1. 4H-carborundum, (Sc_Si + C_i) complex, 4H polytype, charge -2, spin 1/2, on the quasi-cubic site of Si, about Cs symmetry, nucleus: Si with 5 C at 1.86 to 1.94 Å, 1.86 Å from the atom with the most spin: HSE06 (remark: the isotropic part lacks core polarization) ²⁹Si HFC Axx (principal value of smallest magnitude) 32.1 MHz, middle principal silicon-29 HFC value by magnitude 36.0 MHz, ²⁹Si principal hyperfine coupling constant of largest magnitude 38.0 MHz
2. (0001) surface of β-Si3N4 covered by 6.0 NH2 and 6.0 NH per nm², reaction N-SiH2(NHtBu)* + NH2 → N-SiH2(NH2)* + NHtBu (ligand's substitution by a radical; following N-H* + SiH2(NHtBu)2 → N-SiH2(NHtBu)* + tBuNH2; the grafted Si is bonded to one NH of the surface), cell cross-section 1.50 nm² parallel to the surface: rev-vdW-DF2//r²SCAN+rVV10 (remark: not checked against measurements) reaction energy from separated reactants to separated products -0.30 eV, energy change from separated reactants to products still adsorbed on the surface -0.63 eV, E_des (product) 0.33 eV
3. Nb_2 on clean monoclinic HfO2(-111), best structure from the search, no reaction with the substrate: rev-vdW-DF2 (remark: the same calculation in r2SCAN+rVV10 missed its lab check; the program warned about an electronic state) Eb/n relative to isolated gas-phase atoms (positive = bound) 4.50 eV
4. zinc-blende boron monophosphide, F_P defect, charge-neutral defect, F displaced from the lattice site after relaxation: r²SCAN + T-matrix (remark: not checked against measurements) lowest-lying phonon scattering resonance frequency, phase-shift derived, sharp or broad 4.4 THz
5. cubic scandium sesquioxide, diffusion of interstitial Al, path: the lowest for long-range travel, charge +3: r2SCAN (remark: a rival form or path lies close; not checked against measurements) energy barrier to migration with the cell volume changed hydrostatically by -1.5% 1.654 eV, energy barrier to migration with the cell volume changed hydrostatically by +1.5% 1.730 eV, minimum hopping barrier among orientations at ε_biaxial = -2% in the (001) plane 1.583 eV, minimum hopping barrier among orientations at ε_biaxial = +2% in the (001) plane 1.634 eV, lowest migration barrier over all orientations with uniaxial stress along [110] giving -1% strain 1.625 eV, lowest migration barrier over all orientations with uniaxial stress along [110] giving +1% strain 1.660 eV
6. non-crystalline Ga-Zn oxide of metal composition Ga:Zn = 1:1, O atom (bonded to 1 Ga and 2 Zn; 2.67 Å from the defect) at an O vacancy holding one H (charge -1; as H on metal; the missing O was bonded to 1 Ga and 2 Zn; nearest metals Zn at 1.5 Å, Zn at 2.1 Å, Ga at 2.7 Å, Ga at 2.9 Å and Ga at 3.4 Å): r2SCAN (remark: such values missed their lab check; a learned potential made the glass; metals trap two of the electrons) oxygen-17 quadrupolar coupling C_Q 4.95 MHz, asymmetry ηQ of the quadrupole coupling tensor 0.33
7. gaseous Al(vinyl), name: vinylaluminium: binary-encounter-Bethe (BEB) theory on G0W0 levels//ωB97X-D3(BJ) (remark: this method missed its lab check) maximum of the total ionization cross section σ_ion(E) for electron collisions 9.25 Å²
8. polar o-Hf0.25Zr0.75O2 with 6.25% of the cations replaced by Mg and 3.12% of the O sites left vacant as compensation, fully relaxed, one Zr23Hf7Mg2O62 special quasirandom structure (SQS), single-domain, x_1 along the long axis and x_3 along P, with P referenced to fluorite: LDA (remark: not checked against measurements) C44 71 GPa, C55 76 GPa, C66 101 GPa
9. amorphous InGaZnO_x (In/Ga/Zn molar ratio 5/1/6), In atom (neighbours O at 2.00, 2.04, 2.06 and 2.18 Å; nearest metal In at 3.30 Å; 2.56 Å from the defect) at interstitial H (charge +1; as a hydroxyl; nearest metals Zn at 2.4 Å, Zn at 2.4 Å, In at 2.6 Å, Ga at 2.7 Å and In at 2.9 Å): LAK ΔSCF on r²SCAN geometries (remark: not checked against measurements; a learned potential made the glass; without the cell's charged background, about 0.2 eV higher per unit of positive charge) indium 3d core-level binding energy minus its mean value in the film without defects 0.44 eV
10. initially bare TiN(100), with N replaced by 3 F at 1.4 per nm², recoil ejection of F from the surface, PKA: F with 5 F–Ti bonds to the surface, depth from topmost atom: 2.01 Å, E_PKA = 9.946 eV, direction: outward normal, cell: 0.71 nm², temperature: 0 K, one trajectory: r²SCAN molecular dynamics maximum force opposing ejection of the F atom 4.34 eV/Å, F rise at F_max 1.34 angstrom, exit angle relative to the surface normal as the fluorine breaks free 0 deg, lateral kinetic energy of the F atom as it clears the surface 0.00 eV, kinetic energy Ek of the slab as the fluorine atom comes free of the surface 1.08 eV, maximum substrate atom displacement at the moment of F escape 1.33 angstrom
11. Rh-doped Pd(111) (one substitutional dopant, site 2.3 Å below the surface): BEEF-vdW on rescaled rev-vdW-DF2 geometries (remark: the same calculation in rev-vdW-DF2 missed its lab check on pure metals) formation energy of substitutional Rh on the Pd site (referenced to the elemental solids) 0.30 eV, segregation energy relative to the equivalent site 4.5 Å below the surface (negative if this site is favored) 0.01 eV
12. Ga2O3(s) (space group C2/m), etch reaction 1/2 Ga2O3(s) + 3 HCl(g) + 2 NMe3(g) → GaCl3(NMe3)2(g) + 1.5 H2O(g): HSE06-D3(BJ)//r²SCAN+rVV10 (remark: only r2SCAN+rVV10 has a lab check's verdict) overall ΔE per removed atom -2.38 eV
13. Si–Si bond oxidation in Si(SiH3)(OH)2-SiH3 (Si cluster model) by aqueous HO2⁻, no further explicit waters, etchant at 1 mol/L, an alternative to the lowest path found, multistep oxidation: PBE0-D3(BJ)/SMD//B3LYP-D4 (remark: this method missed its lab check; with so few waters the barrier may be far off) overall free-energy barrier ΔG‡ (25 °C, largest climb from the reactants or any earlier minimum) 37.7 kJ/mol
14. monoclinic zirconium(IV) oxide, (La_Zr + V_O) complex, charge state +1, at the O site coordinated by 3 Zr at 2.05–2.16 Å: r2SCAN (remark: such values missed their lab check, which had only other elements) Zr 3d binding energy shift relative to defect-free bulk in the initial-state approximation (single atom 2.8 Å from the defect centre) 0.06 eV, Zr 3d binding energy shift relative to defect-free bulk in the initial-state approximation (single atom 3.1 Å from the defect centre) 0.34 eV, Zr 3d binding energy shift relative to defect-free bulk in the initial-state approximation (single atom 4.0 Å from the defect centre) -0.02 eV, Zr 3d binding energy shift relative to defect-free bulk in the initial-state approximation (single atom 5.1 Å from the defect centre) 0.39 eV
15. bare Ru(0001), band of the antisymmetric deformation of CH3 bonded to N (the higher in wavenumber of 2 such; one mode per cell) at the reacting site after the step NMe2* → MeN=CH2* + H* (earlier: NMe2 is adsorbed alone), 1.0 nm² cell: PBEsol (remark: such values missed their lab check in r2SCAN+rVV10; the product may have lower forms) harmonic frequency 1396 cm⁻¹
16. Ag_n cluster (n = 3) on silylated α-cristobalite SiO2(101) (OSiMe3 coverage 2.4 nm⁻², OH coverage 2.4 nm⁻²), unreacted with the surface: r²SCAN+rVV10 (remark: this method missed its lab check; may include a change of the surface itself; an atom lies within the surface; the flat form isn't level) E(heaped or upright) − E(flat-lying) -0.14 eV